{"formula": "α-cristobalite SiO2(101) surface with 4.9 single silanol groups per nm²", "case": "band of the Si-O stretch of O bonded to Ir and Si (one mode per cell) at the reacting site after the step O-H* + Ir(MeCp)(chd) → O-Ir(chd)* + MeCpH (chd = 1,3-cyclohexadiene), slab model with a cell area of 1.6 nm²", "xc": "r2SCAN+rVV10", "remark": "the product may have lower forms", "⟨d⟩ of the stretching bonds [Å]": 1.620, "Cartesian harmonic force constant k coupling the two atoms along their bond [eV/Å²]": 25.4, "proportion of the band due to the named motion [%]": 75}